With hybrid DFT (HSE06), we obtain for a 2D sheet of SnSb2Te4 [R-3m, No. 166] (2 layers thick) an EA of 4.25 eV.

With rev-vdW-DF2, we obtain for the (100) surface of In2GaAs3 [I-4m2] (6.2 Å film) (remark: doubtful: it includes the strain energy of another functional's geometry) a surface energy of 0.65 J m⁻².

Calculations on a neutral arsenic monovacancy (V_{As}) (site 1 of 5) in Ga6As5Sb [P1, No. 1] (supercell of 24 atoms) with DFT (r2SCAN) yield an avg. 1NN radial relaxation around the defect (+ outward, − inward) of -0.124 Å and a largest displacement of a host atom of 0.523 Å.

Calculations on a (001)-oriented film of NiCoGeSi (thickness: approx. 9 Å, indexing: ordered cell) with DFT (LDA) yield a calculated bandgap energy of 0.00 eV.

Calculations on alpha-Sn [Fd-3m] with DFT-PBE (remark: doubtful) yield a mean density of states in a window of roughly ±0.2 eV centred on EF of 0.091 states/eV per atom.

With DFT-PBEsol, we obtain for the (001) surface of rock-salt ScSb [Fm-3m] (14.7 Å film) (remark: doubtful: it includes the strain energy of another functional's geometry) a surface energy of 0.67 J m⁻².

Calculations on Mg4AsBr3Cl2 [P-62m, No. 189] with DFT-PBEsol yield an effective mass of electrons of 0.26 m₀.

With PBEsol+D3(BJ), we obtain for a neutral carbon monovacancy (V_{C}) (site 1 of 6) in GeSi5C6 [P3m1, No. 156] (48-atom simulation cell, with respect to the elemental phases) (remark: doubtful: it includes the strain energy of another functional's geometry) a defect formation enthalpy ΔHf of 2.34 eV.

With DFT-PBEsol, we obtain for ZrSiGe2O8 [P2/m, No. 10] a calculated density of 5.523 g cm⁻³, a ⟨dNN⟩ of 1.874 Å, a cell parameter a of 4.452 Å, a cell parameter along the b axis of 2.928 Å, a length of lattice vector c of 9.054 Å and an angle between the a and c axes of the conventional cell of 90.25 °.

With WC, we obtain for a (10-10)-oriented film of CdSe (approximately 11 Å thick, with Te on the outermost Se sites) an ionization potential (IP) of 5.01 eV.

Calculations on Pd2SiGe [Pmc21] with WC yield a mean density of states in a window of roughly ±0.4 eV centred on EF of 0.271 states/eV per atom and a ΔH_mix relative to PdGe (Pnma) and PdSi (Pnma) of 14.39 meV per atom.

With DFT (r2SCAN), we obtain for a tin substitutional on indium (Sn_{In}) in InCuSe2 [P-4m2, No. 115] (on 1 of 8 sublattice sites) an energy of substitution of 1.37 eV.

With hybrid DFT (HSE06), we obtain for ZrHfBa2O6 [P4/mmm, No. 123] a calculated widest band gap in the vicinity of the Fermi level of 4.829 eV and a calculated HOMO-LUMO gap of 4.829 eV.

With DFT (LDA), we obtain for the (11-20) surface of wurtzite ZnTe [P63mc] (8.5 Å film) an ionization potential (IP) of 5.51 eV. When ZnTe (phase not stated) is measured, the ionisation energy is 5.76 eV (photothreshold).

With DFT-PBE, we obtain for the TiZrO4(100) surface [Pmma, No. 51] (3.9 Å slab) (remark: doubtful: it includes the strain energy of another functional's geometry) a surface energy of 0.60 J m⁻².

With PET-OMAD-S (machine-learned potential), we obtain for the (11-20) surface of NbGeCSi [P3m1] (7.3 Å film) a surface energy of 1.08 J m⁻².